Simulation summary

Calculations on tetragonal Ga$_{2}$Cu$_{2}$Y in P4/nmm, No. 129 with PET-OMat-S (machine-learned potential) yield a polycrystalline shear modulus in the Voigt-Reuss-Hill approximation of 33.87 GPa, an E$_{Hill}$ of 90.41 GPa, an elastic stiffness c11 of 126.1 GPa, an elastic stiffness c12 of 64.29 GPa, an elastic stiffness c13 of 79.02 GPa and an elastic stiffness c33 of 125.9 GPa.
With PET-OMAD-S (machine-learned potential), we obtain for monoclinic Sc$_{6}$Sb$_{5}$Se in C2/m, No. 12 a bulk modulus K of 69 GPa.
Calculations on a strontium atom occupying a lanthanum lattice site in cubic ZnAg$_{4}$La in F$\bar{4}$3m, No. 216 (1 out of 4) with DFT (PBEsol) yield a DOS near E$_{F}$ (about ±0.4 eV) of 0.472 states/eV per atom.
Calculations on a (010) slab of monoclinic SrSbO$_{2}$Cl in P2$_{1}$/m, No. 11 (8.3 Å slab) with HSEsol yield a calculated direct gap E$_{g}$,dir of 4.213 eV.